## AuPd3Sn4 in C2/m
PET-OMat-S (machine-learned potential) results
lowest ω_opt(Γ) (< 0 if imaginary): 51.38 cm^-1

## WS3 in P4/nmm
DFT-r2SCAN results
remark: doubtful: it relaxed to a cell whose proportions differ from the given one's by over 8%
lowest ω_opt(Γ) (< 0 if imaginary): -114.6 cm^-1